Crystal  Symmetry  Functional  Remark  Formation energy [eV/atom]
YRuSb2 (yttrium ruthenium antimonide)  P4/nmm  DFT-LDA  doubtful: it includes the strain energy of another functional's geometry  -0.66